Simulation summary

Calculations on C₆H₄BF₃O₂ [#2] with r2SCAN+rVV10 yield a conduction-band density-of-states effective mass of 2.2 m_0, a NC (300 K) of 8.1e+19 cm⁻³, an energy offset of the second conduction band from the first of 0.00 eV, an effective mass of a hole (m*h) of 2.3 m_0, a mdh* of 4.2 m_0 and a hole effective density of states (Nv) at 300 K of 2.2e+20 cm⁻³.